RbLiH₂Br₂Cl₂ [C2] by AM05 => mixing enthalpy with respect to I222 RbLiH₂Cl₄ and I222 RbLiH₂Br₄ -2.556 meV atom⁻¹